Computed values

LiAlSe2 (Pna21) by AMSET without the carriers' screening of phonons (r2SCAN's bands fitted to HSE06's, with spin-orbit coupling) => relative contribution of polar optical phonons to electron scattering in the pure crystal at 600 K 94 %, thermoelectric power factor (PF) anisotropy ratio, best/worst axis, with electron doping optimised for the best axis (AMSET, T = 600 K) 2.6, maximum n-type power factor along the best axis at 600 K (AMSET) 10.1 μW/(cm K²), AMSET n-type conductivity at 600 K for n = 10¹⁹ cm⁻³ 43 S/cm, μe (n = 10¹⁹ cm⁻³, 600 K, AMSET) 27 cm²/(V s)